DFT results

Task: estimate the TASK result for tetragonal MgAg<sub>2</sub>SiTe<sub>4</sub> [I-42m] (remark: doubtful).
Answer: mean electron mass 0.24 electron masses

Task: estimate the HISS result for monoclinic Cu<sub>2</sub>HfSSe<sub>2</sub> [C2/m].
Answer: mean electron mass 0.84 electron masses

Task: estimate the r²SCAN result for rhombohedral BaMgSe<sub>2</sub>O<sub>8</sub> [R-3].
Answer: mean electron mass 0.55 electron masses

Task: estimate the HISS result for a free-standing 2D crystal of orthorhombic tin zinc oxide (Sn<sub>3</sub>ZnO<sub>4</sub>) [Amm2] (1-layer slab).
Answer: mean electron mass 1.64 electron masses